Calculated properties

## CoB in Pnma, +1.5% biaxial strain in the (100) plane
AM05 results
DOS near EF (about ±0.2 eV): 0.192 states/eV per atom

## Cd5SeTe4 in #82
r2SCAN results
atomic volume: 34 Å³/atom

## Hf3ZrRu4 in Pmmm
HSE06 results
DOS near EF (about ±0.4 eV): 0.161 states/eV per atom

## BaAt2 in P-3m1
PET-MAD-S 1.6+D3(BJ) (machine-learned potential) results
elastic stiffness c44: 5.38 GPa
Poisson's ratio (Hill): 0.329

## tetragonal SrSnO3, uniaxial strain ε = -1.2% along [110]
r2SCAN results
photon energy at which the absorption coefficient reaches 10 μm⁻¹: 4.181 eV
optical reflectance for 589 nm light: 11.33 %
589 nm refractive index: 2.015
extinction coefficient k at 589 nm: 0.000
193 nm refractive index: 2.302
extinction coefficient k at 193 nm: 0.329

## Co-Au-Cu compound CoAu3Cu in #15
HSE06 results
remark: not the ground state
magnetic moment per atom: 0.4 μB per atom

## Ru2PO5 in #141, keeping the Fe2PO5 lattice
PBEsol+DMFT results
computed energy gap: 0.0 eV

## GeH2Cl2 in #12
r²SCANh+SOC results
computed energy gap: 3.6 eV